[DFT-PBE] Au2Ag (P-3m1), (11-20) surface, 7.2 Å film (remark: doubtful: it includes the strain energy of another functional's geometry): surface energy σ = 0.86 J/m²
[SCAN] (010) As2 B3 Sb1 surface (Imm2, #44), d_slab = 20.9 Å (remark: doubtful: it includes the strain energy of another functional's geometry): surface energy σ = 1.66 J/m²
[MEAM (force field)] (100) intermetallic NiPt surface (C2/m, #12), d_slab = 8.7 Å: surface energy σ = 1.70 J/m²
[EAM (force field)] (100) intermetallic Fe₂Ni₃ surface (C2/m, #12), d_slab = 10.6 Å: surface energy σ = 1.74 J/m²
[PBEsol+D3] (101̄0) 4H-ZnS surface, d_slab = 10.0 Å (remark: doubtful: it includes the strain energy of another functional's geometry): surface energy σ = 0.88 J/m²
[DFT-PBE] (112̄0) w-InN surface, d_slab = 3.6 Å: surface energy σ = 1.06 J/m²
[PET-OMat-S (machine-learned potential)] IrPdGe2 (Pmc21), (010) surface, 6.2 Å film: surface energy σ = 1.31 J/m²
[DFT-r2SCAN] L10 CoNi (P4/mmm), (110) surface, 6.9 Å film (remark: doubtful: it includes the strain energy of another functional's geometry): surface energy σ = 2.51 J/m²
[DFT-PBEsol] (112̄0) intermetallic LuThAl₆ surface (P6̄m2, #187), d_slab = 15.7 Å: surface energy σ = 1.48 J/m²
[PET-OMAD-S (machine-learned potential)] (101̄0) 3R-CuInO₂ surface, d_slab = 5.7 Å: surface energy σ = 1.32 J/m²
[PET-MAD-S 1.6 (machine-learned potential)] lithium hafnium fluoride Li₂HfF₆ (P3̄1m, #162), (101̄0)-oriented surface, d_slab = 17.2 Å: surface energy σ = 0.38 J/m²
[DFT (LDA)] indium gallium zinc oxide InGaZnO₄ (R3m, #160), (112̄0)-oriented surface, d_slab = 4.9 Å: surface energy σ = 1.43 J/m²
[DFT-PBE] CoAl (R-3m), (10-10) surface, 6.3 Å film: surface energy σ = 1.50 J/m²
[DFT-PBE] titanium niobium oxide TiNbO₄ (P2₁/c, #14), (001)-oriented surface, d_slab = 5.1 Å: surface energy σ = 0.88 J/m²
[DFT-PBE] Ni2Si (Pnma), (100) surface, 9.8 Å film (remark: doubtful: it includes the strain energy of another functional's geometry): surface energy σ = 1.77 J/m²
[DFT-r2SCAN] (100) Co1 Ge1 Ni1 Si1 surface (P2₁, #4), d_slab = 13.7 Å (remark: doubtful: it includes the strain energy of another functional's geometry): surface energy σ = 1.25 J/m²